{"compound": "amorphous Ga2O3", "system": "Ga atom (bonded to 5 O at 1.81 to 2.25 Å), defect-free, quenched sample 1", "method": "r2SCAN with semicore states", "remark": "such values missed their lab check; a learned potential made the glass", "quadrupole coupling C_Q of ⁷¹Ga [MHz]": 22.4}
{"compound": "beta-N4Si3", "space_group": "P63/m", "system": "point defect Rh_Si, total magnetic moment 0 μB for q = -3 and 1 μB for q = -4", "method": "HISS + one-dimensional multiphonon theory with HSE06 coupling", "remark": "one charge is never the lowest (negative U); the spin is unsure; an unsure charge correction; the repulsion is overstated; such values missed their lab check badly, and real capture can be far faster", "direct multiphonon capture cross-section at 300 K (electron capture at charge -3) [cm²]": 2.2e-23}
{"compound": "InGaZnO4", "space_group": "P2/m", "system": "Al on Ga's site next to Sn on In's site, Ga and Zn ordered in rows, charge +1, on the In site with 6 O at 2.17 to 2.23 Å, atom: O with 1 Al at 1.94 Å, 1 Sn at 2.13 Å and 2 In at 2.27 Å, 1.9 Å from the defect", "method": "r²SCAN", "Bader charge of O (ground state) [e]": -1.40, "change in the Bader charge of O (from the perfect crystal) [e]": -0.10}
{"compound": "pristine C54-TiSi2(001)", "system": "acetic acid adsorbed, at a gas pressure of 10 Pa, in a 1.57 nm² simulation cell", "method": "transition-state theory on rev-vdW-DF2//r2SCAN+rVV10", "remark": "not checked against measurements; includes a rearrangement of the surface; the slab has a lower form", "log10 of the equilibrium fractional coverage by the intact molecule, ignoring reactions (250 °C)": 0.0}
{"compound": "4H-SiC", "space_group": "P63mc", "system": "Sc on C's site, on the 2b site with 4 Si neighbours at a mean 1.88 Å", "method": "HSE06", "remark": "a lower state may be missing; a charge may not be stable; not checked against measurements", "emission width at 300 K (hole capture at charge -1) [eV]": 0.42}
{"compound": "bare α-Al2O3(0001)", "system": "surface O atom (bonded to 2 Al, and to W of the adsorbate; 0.3 Å above the adsorbate-free surface's top heavy atom) beside reacted WF6 (split into F4W (on Al and O) and 2 × F (on Al)), coverage 0.73 per nm²", "method": "r2SCAN ΔSCF on r2SCAN+rVV10 geometries", "remark": "its lab check passed, but had no case like this; other products may be lower; less sure, as electrons probably drifted into a level that the hole pulls down", "core-level O 1s binding energy (from the vacuum level of the adsorbate-free surface, calibrated to one measured line) [eV]": 537.11, "core-level O 1s binding-energy shift (relative to the substrate's own line) [eV]": 1.78, "final-state (screening) part of the O 1s shift (relative to the substrate's own line) [eV]": -0.65}
{"compound": "polar orthorhombic Hf0.5Zr0.5O2 with Sn substituting for 18.8% of the cations", "system": "stress-free, single Hf13Zr13Sn6O64 special quasirandom structure, collective polarization reversal through the Pbcm intermediate with oxygen crossing the cation planes", "method": "LDA", "remark": "not checked against measurements", "switching barrier [meV per formula unit]": 142.6, "energy of the reversed state relative to the start, with the dopants left in place [meV per formula unit]": 1.7, "spontaneous polarization (half the charge switched along c) [μC/cm²]": 71.5}
{"compound": "surface reaction Co(CH3)Cl* + H* ⟶ CoCl* + CH4* on the Al/Co-terminated CoAl(110) slab", "method": "rev-vdW-DF2", "remark": "this method puts whole depositions too far uphill; the program warned about an electronic state", "reaction energy (each species adsorbed separately) [eV]": -0.04}
{"compound": "[Ru(SO4)(H2O)5]+ in aqueous media", "system": "octahedral, doublet, ligand bound by 1 sulfuryl O; ligand, in any protonation state: sulfate", "method": "ωB97M-V/SMD//B3LYP-D4 with no outer waters", "HOMO energy [eV]": -10.056, "LUMO energy (may be a diffuse state) [eV]": -1.352, "continuum solvation energy [kJ/mol]": -562.6, "dipole moment (about the center of mass) [D]": 28.18}
{"compound": "clean Y2O3(111) slab with the bixbyite structure", "system": "reaction Y(hfac)3* + 3 H* (on O) → Y vacancy holding 3 H + Y(hfac)3(g) at a top Y atom (originally bonded to 5 O), cell area 1.94 nm²", "method": "HSE06-D3(BJ)//r2SCAN+rVV10", "remark": "not checked against measurements; a state may be metastable", "desorption energy of the etch product [eV]": 6.14}
{"compound": "the gas-phase reaction Cd(NEt2)2 → CdH(NEt2) + EtN=CHMe", "method": "transition-state theory on PBE0-D3(BJ)", "remark": "not checked against measurements", "log10 of the high-pressure rate constant in s⁻¹ (200 °C)": -6.2, "log10 of the high-pressure rate constant in s⁻¹ (300 °C)": -2.8, "log10 of the high-pressure rate constant in s⁻¹ (400 °C)": -0.4}
{"compound": "a free-standing (001) film of 6 cation layers cut from monoclinic (P21/c) HfO2", "system": "2×1 cell, bare, doped with 2 Gd for Hf and 1 O vacancy per 53 Å² cell, dopants in the middle layers", "method": "r2SCAN+rVV10", "remark": "not checked against measurements; the doped film is only metastable", "solution energy (taking up bixbyite Gd2O3 and giving off monoclinic HfO2) [eV per Gd]": 0.831, "magnitude of the change on doping in the vacuum-level step [eV]": 0.52}
{"compound": "polar Pca2₁ phase of Hf0.5Zr0.5O2 with 18.8 cat.% Bi and compensating vacancies on 4.69% of O sites", "system": "zero external stress, one special quasi-random Hf13Zr13Bi6O61 cell, domain-wall-free switching with interchange of the spacer and polar layers", "method": "PBEsol", "remark": "the same calculation in r2SCAN+rVV10 missed its lab check; includes an atom's hop to another site; real films switch at far lower fields", "intrinsic coercive field from the path's steepest slope (forward) [MV/cm]": 10.8, "intrinsic coercive field from the path's steepest slope (backward) [MV/cm]": 6.4}
{"compound": "a-Ga-Zn-O (cation ratio Ga:Zn = 1:2)", "system": "O atom (neighbours Ga at 1.87 Å (which has 4 O), Zn at 2.01 Å (4 O), Zn at 2.03 Å (5 O), Zn at 2.36 Å (4 O); 2.66 Å from the defect) at interstitial H (charge 0; as H on metal; nearest metals Zn at 1.6 Å, Zn at 1.7 Å, Ga at 2.6 Å, Zn at 2.7 Å and Zn at 2.9 Å)", "method": "r²SCAN", "remark": "a learned potential made the glass; the structure isn't a minimum in HSE06; this form is never the stable one in HSE06", "net s spin on the atom (in its PAW sphere) [electrons]": 0.002, "net p spin on the atom (in its PAW sphere) [electrons]": 0.073}
{"compound": "reaction Pt(MeCp)(CH3)3* + H* → Pt(CH3)3* + MeCpH* on Si-terminated PtSi(011) (axes b < a < c)", "system": "MeCpH: 1-methylcyclopentadiene", "method": "optB88-vdW//rev-vdW-DF2", "remark": "the same calculation in rev-vdW-DF2 missed its lab check; the saddle is only one stage's, and another may be higher; a much lower path may exist; DFT didn't follow the whole path", "activation barrier from the separately adsorbed reactants [eV]": 1.54}
{"compound": "one carbon atom introduced into the amorphous Ta36Si14N50 structure", "system": "mean over sampled cells, zero-point vibrations neglected", "method": "r²SCAN", "remark": "not checked against measurements; the glass itself settled at a site, which makes this unsure; for H in metallic glasses such barriers are mostly above the measured ones; a learned potential made the glass", "activation energy of diffusion [eV]": 2.88}
{"compound": "polar orthorhombic (Pca21) Hf0.5Zr0.5O2", "system": "(111) film, +2% biaxial strain, Hf16Zr16O64 SQS cell, single domain, axis 1 = long axis, axis 3 ∥ P (fluorite reference)", "method": "r²SCAN", "remark": "not checked against measurements", "piezoelectric constant e33 [C/m²]": -1.49, "piezoelectric constant e31 [C/m²]": -3.02, "piezoelectric constant e32 [C/m²]": -1.97, "piezoelectric constant e15 [C/m²]": -0.52, "piezoelectric constant e24 [C/m²]": 0.67}
{"compound": "Al7BN8", "space_group": "Cm", "system": "point defect Ge_B, chemically ordered alloy", "method": "DD-RSH-CAM", "distance from the Ge atom to its nearest neighbour, N (charge +1) [Å]": 1.87, "displacement of the Ge atom from the lattice site (charge +1) [Å]": 0.05, "distance from the Ge atom to its nearest neighbour, N (charge -1) [Å]": 1.96, "displacement of the Ge atom from the lattice site (charge -1) [Å]": 0.10}
{"compound": "an O vacancy in amorphous In-Ga-Zn oxide (In:Ga:Zn = 2:1:1)", "system": "mean over 4 sites with 1 In + 2 Ga around the O site", "method": "HSE06", "remark": "a learned potential made the glass; not checked against measurements; the RPA puts such levels lower in energy; some of its traps are shallow in r2SCAN, and may ionise in a larger cell", "transition level below conduction band (+2/0) [eV]": -0.34, "transition level below conduction band (+2/0, after any downhill hop at each charge) [eV]": -0.38, "transition level below conduction band (+2/0, with both charges kept at one site) [eV]": -0.12}
{"compound": "gaseous WF2(NH2)⁺", "system": "triplet, cation of: amidodifluorotungsten", "method": "ωB97M-V//ωB97X-D3(BJ)", "remark": "the singlet is spin-contaminated, so the true gap may differ much; a ground state's spin is unsure", "electronic energy of the singlet relative to the triplet [eV]": -0.02}
{"compound": "an isolated pair of neutral B and Kr atoms", "system": "lowest electronic state found, the interaction energy over the bare nuclei's repulsion", "method": "scalar-relativistic r2SCAN", "remark": "not checked against measurements", "screening function (0.4 Å apart)": 0.122, "screening function (0.45 Å apart)": 0.0992, "screening function (0.5 Å apart)": 0.0819, "screening function (0.6 Å apart)": 0.0579, "screening function (0.7 Å apart)": 0.0429, "screening function (0.8 Å apart)": 0.0322}
{"compound": "B_Ga–Sc_Ga defect pair at the (10-10) 180° domain wall in wurtzite GaN", "system": "zigzag IDB* with a defect of charge 0 per 99 Å² of wall, located at (0.333, 0.667, 0) and (-0.667, -0.333, 0) in non-polar parent coordinates", "method": "LDA on r2SCAN+rVV10 geometries", "remark": "not checked against measurements", "binding energy to the wall (positive if they attract) [eV]": 0.248, "size of its energy difference between the two domains [eV]": 0.000}
{"compound": "OZn", "system": "Na_Zn–S_O complex, charge +3, atom: S with 2 O at 1.63 Å, 1 Zn at 2.38 Å and 1 Na at 2.65 Å, part of the defect", "method": "r2SCAN ΔSCF", "remark": "such values missed their lab check, which had only other elements", "core-level S 2p binding-energy shift (relative to S on O's site at charge 0) [eV]": 5.02, "initial-state part of the S 2p shift (relative to S on O's site at charge 0) [eV]": 4.76, "final-state (screening) part of the S 2p shift (relative to S on O's site at charge 0) [eV]": 0.26}
{"compound": "P21/c monoclinic phase of ZrO2 with Be dopants at 3.12% of cation sites and charge-neutralizing O vacancies at 1.56% of sites", "system": "εxx = εyy = -2% referred to the polar phase's (001) plane, this phase's own lowest-energy orientation, one SQS realization, Zr31BeO63", "method": "LDA", "remark": "not checked against measurements", "shortest edge of the pseudocubic cell [Å]": 4.934, "middle edge of the pseudocubic cell [Å]": 5.104, "longest edge of the pseudocubic cell [Å]": 5.312}